Computed values

compound, system, theory, result
sapphire (alumina), "interstitial H (H_i), charge -1, atom: Al with 1 H at 1.65 Å and 6 O at 1.87 to 2.16 Å, 1.6 Å from the defect", DFT (r2SCAN), Bader charge of Al (ground state) 2.50 e; change in the Bader charge of Al (from the perfect crystal) -0.01 e
wurtzite aluminum nitride, "Si–N complex (Si_Al–N_i), net charge 0 e", DFT (r2SCAN), Bader charge of Al (one atom 2.8 Å from the defect's centre) 2.42 e; Bader charge of Al (mean over 2 atoms 3.1 Å from the defect's centre) 2.40 e; Bader charge of Al (mean over 3 atoms 3.2 Å from the defect's centre) 2.40 e; Bader charge of N (mean over 2 atoms 3.2 Å from the defect's centre) -2.39 e; Bader charge of Al (mean over 2 atoms 3.7 Å from the defect's centre) 2.40 e; Bader charge of N (one atom 4.4 Å from the defect's centre) -2.39 e